Computed values

- AgBiOSe (P4/nmm), +1.5% biaxial strain in the (110) plane: HSE06 hybrid DFT strain normal to the (110) plane -0.911 %
- FeIr3 (P4/mmm), +3.6% (110) biaxial strain: DFT (PBEsol) strain normal to the (110) plane -1.664 %
- Mg2LaZn2 (I4/mmm), -2% biaxial strain in the (110) plane: r2SCAN meta-GGA strain normal to the (110) plane 1.586 %
- Fe2CoPtNi2 (P4mm), -2.4% (110) biaxial strain: r2SCAN meta-GGA strain normal to the (110) plane 3.793 %
- β-Sn, -1% (110) biaxial strain: r2SCAN meta-GGA strain normal to the (110) plane 0.714 %
- β-BeO, +4.5% (110) biaxial strain: r2SCAN meta-GGA strain normal to the (110) plane -2.186 %
- ZrNi6Al (P4/mmm), -1.5% (110) biaxial strain: r2SCAN meta-GGA strain normal to the (110) plane 1.349 %
- AgCu2SbTe4 (I-42m), -0.75% (110) biaxial strain: r2SCAN meta-GGA strain normal to the (110) plane 0.672 %
- RuSn2 (I4/mcm), +2% (110) biaxial strain: r2SCAN meta-GGA strain normal to the (110) plane -1.494 %
- CuInTe2 (I-42d), -0.5% biaxial strain in the (110) plane: HSE06 hybrid DFT strain normal to the (110) plane 0.371 %
- chalcopyrite CdGeP2, -1% (110) biaxial strain: HSE06 hybrid DFT strain normal to the (110) plane 0.700 %
- chalcopyrite BeSiN2 (I-42d), -1% (110) biaxial strain: r2SCAN meta-GGA strain normal to the (110) plane 0.383 %
- SnSi2 (I41/amd), +0.8% (110) biaxial strain: r2SCAN meta-GGA strain normal to the (110) plane -0.648 %
- ordered AlP0.5As0.5 (P-4m2), -3% (110) biaxial strain: r2SCAN meta-GGA strain normal to the (110) plane 2.800 %
- ZnO (I4cm), -4.5% biaxial strain in the (110) plane: r2SCAN meta-GGA strain normal to the (110) plane 4.055 %
- ScRh2NiB (P4/mmm), -1.5% biaxial strain in the (110) plane: r2SCAN meta-GGA strain normal to the (110) plane 1.298 %
- TaCo2B2 (I4/mmm), -2.25% (110) biaxial strain: r2SCAN meta-GGA strain normal to the (110) plane 1.242 %
- AgGa3As2Se2 (P-4m2), +1.2% (110) biaxial strain: HSE06 hybrid DFT strain normal to the (110) plane -1.275 %
- ZnSiN2 (I-42d), +1% (110) biaxial strain: r2SCAN meta-GGA strain normal to the (110) plane -0.589 %
- RuIn3 (P42/mnm), +2% (110) biaxial strain: r2SCAN meta-GGA strain normal to the (110) plane -1.278 %
- La6MnZnN2 (I4/mmm), +2.4% (110) biaxial strain: DFT (PBEsol) strain normal to the (110) plane -1.920 %
- B3N2P (I-4m2), +0.75% biaxial strain in the (110) plane: r2SCAN meta-GGA strain normal to the (110) plane -0.325 %
- chalcopyrite CuInSe2 (I-42d), +1.6% (110) biaxial strain: r2SCAN meta-GGA strain normal to the (110) plane -1.321 %
- ordered AlP0.4As0.6 (I-4m2), +1% (110) biaxial strain: r2SCAN meta-GGA strain normal to the (110) plane -0.968 %
- BaAuIn3 (I4mm), +1% biaxial strain in the (110) plane: r2SCAN meta-GGA strain normal to the (110) plane -0.921 %
- Sc2ZnAl (P4/mmm), +2% biaxial strain in the (110) plane: r2SCAN meta-GGA strain normal to the (110) plane -0.824 %
- SrPb2Bi (P4/mmm), -0.8% biaxial strain in the (110) plane: DFT (PBEsol) strain normal to the (110) plane 0.681 %
- rutile VO2 (P42/mnm), -0.75% biaxial strain in the (110) plane: r2SCAN meta-GGA strain normal to the (110) plane 0.280 %
- AcAgOSe (P4/nmm), +1.5% (110) biaxial strain: r2SCAN meta-GGA strain normal to the (110) plane -1.080 %
- K2MgGeSe4 (I-42m), +3.6% (110) biaxial strain: r2SCAN meta-GGA strain normal to the (110) plane -2.313 %
- Mg2CdZnSe4 (P-4m2), -2% (110) biaxial strain: r2SCAN meta-GGA strain normal to the (110) plane 2.619 %
- CoGa2 (P4/mmm), -2% (110) biaxial strain: r2SCAN meta-GGA strain normal to the (110) plane 2.068 %